## BH2* on Cl-precovered Rh(111), 6.0 Cl nm⁻², simulation cell of 1.01 nm² in the surface plane
rev-vdW-DF2 results
net adsorbate charge (Bader partitioning of the electron density): 0.18 e
Δφ on adsorption: 0.04 eV
top harmonic vibrational frequency of the adsorbed species: 2541 cm^-1

## CH3CC adsorbed on Al/Ir-terminated IrAl(110)
rev-vdW-DF2 results
net adsorbate charge (Bader partitioning of the electron density): -1.05 e
adsorption-induced work function change at a coverage of one adsorbate per 1.02 nm²: -0.50 eV
top harmonic vibrational frequency of the adsorbed species: 3018 cm^-1

## RuCp2 adsorbed on bare Cu(100), coverage 0.99 per nm², intact
r2SCAN+rVV10 results
Bader net charge on the adsorbed molecule or its fragments: 0.01 e
ΔΦ: -1.06 eV

## Ti(OiPr)4 adsorbed on bare monoclinic HfO2(-111), molecular adsorption, coverage 0.57 nm⁻²
r2SCAN+rVV10 results
Bader net charge on the adsorbed molecule or its fragments: -0.03 e
shift in the local vacuum level above the surface upon adsorption: -1.33 eV

## atomic N adsorbed on fluorinated rutile TiO2(110), with 5.2 terminal F and 5.2 bridging F per nm², coverage 0.87 per nm²
r2SCAN+rVV10 results
remark: the surface is metastable, as it has a lower form
Bader net charge on the adsorbed molecule or its fragments: -0.08 e
shift in the local vacuum level above the surface upon adsorption: 0.05 eV
absolute value of the Hirshfeld magnetic moment on the adsorbate: 0.75 Bohr magnetons

## adsorbed Si2Cl6 on hydroxylated alpha-Al2O3(0001), 15.3 bridging OH/nm², molecular adsorption, coverage 0.73 nm⁻²
r2SCAN+rVV10 results
remark: partly dissociated, with a bond stretched by over 18%; a bond of the surface opens
Bader net charge on the adsorbed molecule or its fragments: 0.03 e
shift in the local vacuum level above the surface upon adsorption: 1.72 eV

## Mo((CH3)3CN)2(CH3NCH2)(N(CH3)2) adsorbed on Mo(111)
rev-vdW-DF2 results
net adsorbate charge (Bader partitioning of the electron density): -2.36 e
adsorption-induced work function change at a coverage of one adsorbate per 1.55 nm²: -1.14 eV
top harmonic vibrational frequency of the adsorbed species: 3121 cm^-1

## (benzene)(1,3-cyclohexadiene)ruthenium adsorbed on bare β-Mo2N(001), molecular adsorption, coverage 0.69 nm⁻²
r2SCAN+rVV10 results
remark: partly dissociated, with a bond stretched by over 18%; the surface is metastable, as it has a lower form
Bader net charge on the adsorbed molecule or its fragments: -1.36 e
ΔΦ: -0.31 eV

## thiophene adsorbed on α-cristobalite SiO2(101) with 4.9 single silanols per nm², molecular adsorption, coverage 0.61 nm⁻²
r2SCAN+rVV10 results
Bader net charge on the adsorbed molecule or its fragments: 0.05 e
shift in the local vacuum level above the surface upon adsorption: -0.25 eV

## SiClF adsorbed on the Si-terminated C54 TiSi2(111) surface
rev-vdW-DF2 results
net adsorbate charge (Bader partitioning of the electron density): -0.27 e
adsorption-induced work function change at a coverage of one adsorbate per 1.36 nm²: 0.24 eV
top harmonic vibrational frequency of the adsorbed species: 798 cm^-1

## Ti(C2H5)I3 on Al-terminated gamma-TiAl(110)
rev-vdW-DF2 results
net adsorbate charge (Bader partitioning of the electron density): -1.50 e
adsorption-induced work function change at a coverage of one adsorbate per 1.37 nm²: 0.16 eV
top harmonic vibrational frequency of the adsorbed species: 2999 cm^-1

## SiHCl3 adsorbed on Ge(100)-(2×1), with one Cl on each dimer atom, coverage 0.78 per nm², intact
r2SCAN+rVV10 results
Bader net charge on the adsorbed molecule or its fragments: 0.00 e
shift in the local vacuum level above the surface upon adsorption: 0.22 eV

## NH2N/Ru(10-15) adsorption system
rev-vdW-DF2 results
net adsorbate charge (Bader partitioning of the electron density): -0.62 e
adsorption-induced work function change at a coverage of one adsorbate per 1.35 nm²: -0.35 eV
top harmonic vibrational frequency of the adsorbed species: 3362 cm^-1

## HNMe2 adsorbed on AlN(0001), with NH2 on three in four of the top Al atoms and NH3 on the rest, molecular adsorption, coverage 1.00 nm⁻²
r2SCAN+rVV10 results
remark: the slab has an unscreened polarization field
Bader net charge on the adsorbed molecule or its fragments: 0.03 e
shift in the local vacuum level above the surface upon adsorption: -0.41 eV

## H2O adsorbed on bare α-MoO3(010), coverage 0.77 per nm², intact
r2SCAN+rVV10 results
Bader net charge on the adsorbed molecule or its fragments: 0.02 e
shift in the local vacuum level above the surface upon adsorption: -0.41 eV

## phenol adsorbed on Si(100)-(2×1), with one OH and one H on each dimer, and every OH on the same side of the row, molecular adsorption, coverage 0.85 nm⁻²
r2SCAN+rVV10 results
Bader net charge on the adsorbed molecule or its fragments: 0.01 e
shift in the local vacuum level above the surface upon adsorption: 0.13 eV